Simulation summary

Formula & Method & Remark & Thermochemical threshold energy at 0 K [eV] \\
\hline
the gas-phase dissociative ionization e⁻ + GeMe2Cl2 → GeMeCl2⁺ + CH3 + 2 e⁻ & r2SCAN-D4//ωB97X-D3(BJ) & not checked against measurements & 10.83 \\
gas-phase dissociative ionization e⁻ + RhMe(CO)2 → Rh(CO)2 + CH3⁺ + 2 e⁻ & r2SCAN-D4//ωB97X-D3(BJ) & not checked against measurements & 12.34 \\